DFT results

CaMgNH (P3m1, No. 156), gap: G0W0 by the Bethe-Salpeter equation (on r2SCAN's bands, from G0W0's gap) -> computed first bright exciton energy (based on the G0W0 gap) 3.73 eV
Mg3Si2O5(OH)4 (P63cm) by the Bethe-Salpeter equation (on r2SCAN's bands, from G0W0's gap) -> computed first bright exciton energy (based on the G0W0 gap) 7.45 eV
MgAl2O4 spinel (Fd-3m), gap: G0W0 by the Bethe-Salpeter equation (on r2SCAN's bands, from G0W0's gap) -> computed first bright exciton energy (based on the G0W0 gap) 8.15 eV
FeOCl-type ZrNCl, gap: G0W0 by the Bethe-Salpeter equation (on r2SCAN's bands, from G0W0's gap) -> computed first bright exciton energy (based on the G0W0 gap) 2.80 eV
NaBO2 (I-42d, No. 122), gap: G0W0 by the Bethe-Salpeter equation (on r2SCAN's bands, from G0W0's gap) -> computed first bright exciton energy (based on the G0W0 gap) 9.05 eV
LiAlO2 (I41/amd) by the Bethe-Salpeter equation (on r2SCAN's bands, from G0W0's gap) -> computed first bright exciton energy (based on the G0W0 gap) 9.38 eV
Li2SiB2O6 (Fdd2, No. 43), gap: G0W0 by the Bethe-Salpeter equation (on r2SCAN's bands, from G0W0's gap) -> computed first bright exciton energy (based on the G0W0 gap) 9.14 eV
GaAsO4 (C222_1, No. 20) by the Bethe-Salpeter equation (on r2SCAN's bands, from G0W0's gap) -> computed first bright exciton energy (based on the G0W0 gap) 6.40 eV
HB4O5F3 (Pc) by the Bethe-Salpeter equation (on r2SCAN's bands, from G0W0's gap) -> computed first bright exciton energy (based on the G0W0 gap) 10.42 eV
In2Si2O7 (C2/m, No. 12), gap: G0W0 by the Bethe-Salpeter equation (on r2SCAN's bands, from G0W0's gap) -> computed first bright exciton energy (based on the G0W0 gap) 5.35 eV
SnWO4 (P2_1/c, No. 14), gap: G0W0 by the Bethe-Salpeter equation (on r2SCAN's bands, from G0W0's gap) -> computed first bright exciton energy (based on the G0W0 gap) 3.30 eV
RbLi2Br3 (Immm, No. 71) by the Bethe-Salpeter equation (on r2SCAN's bands, from G0W0's gap) -> computed first bright exciton energy (based on the G0W0 gap) 6.49 eV
Rb2HfSe3 (Cmcm, No. 63) by the Bethe-Salpeter equation (on r2SCAN's bands, from G0W0's gap) -> computed first bright exciton energy (based on the G0W0 gap) 2.48 eV
LiCl (P6_3/mmc, No. 194), gap: G0W0 by the Bethe-Salpeter equation (on r2SCAN's bands, from G0W0's gap) -> computed first bright exciton energy (based on the G0W0 gap) 8.47 eV
SrCaNH (F-43m, No. 216), gap: G0W0 by the Bethe-Salpeter equation (on r2SCAN's bands, from G0W0's gap) -> computed first bright exciton energy (based on the G0W0 gap) 2.36 eV
LiPO2F2 (C2/m), gap: G0W0 by the Bethe-Salpeter equation (on r2SCAN's bands, from G0W0's gap) -> computed first bright exciton energy (based on the G0W0 gap) 8.23 eV
Cs3PO2S2 (Pnma, No. 62), gap: G0W0 by the Bethe-Salpeter equation (on r2SCAN's bands, from G0W0's gap) -> computed first bright exciton energy (based on the G0W0 gap) 4.54 eV
alpha-LiGaO2 (R-3m, No. 166), gap: G0W0 by the Bethe-Salpeter equation (on r2SCAN's bands, from G0W0's gap) -> computed first bright exciton energy (based on the G0W0 gap) 6.69 eV
HBO2 (Cc, No. 9), gap: G0W0 by the Bethe-Salpeter equation (on r2SCAN's bands, from G0W0's gap) -> computed first bright exciton energy (based on the G0W0 gap) 10.12 eV
K2Ga2As2O7 (R-3m), gap: G0W0 by the Bethe-Salpeter equation (on r2SCAN's bands, from G0W0's gap) -> computed first bright exciton energy (based on the G0W0 gap) 5.53 eV
GaHf2NbO8 (I-4, No. 82), gap: G0W0 by the Bethe-Salpeter equation (on r2SCAN's bands, from G0W0's gap) -> computed first bright exciton energy (based on the G0W0 gap) 4.51 eV
CsBiCdCl6 (P312) by the Bethe-Salpeter equation (on r2SCAN's bands, from G0W0's gap) -> computed first bright exciton energy (based on the G0W0 gap) 5.03 eV
GaNbO4 (C2/m, No. 12), gap: G0W0 by the Bethe-Salpeter equation (on r2SCAN's bands, from G0W0's gap) -> computed first bright exciton energy (based on the G0W0 gap) 5.18 eV
Cs2In2Sb2O7 (P-3m1, No. 164), gap: G0W0 by the Bethe-Salpeter equation (on r2SCAN's bands, from G0W0's gap) -> computed first bright exciton energy (based on the G0W0 gap) 3.95 eV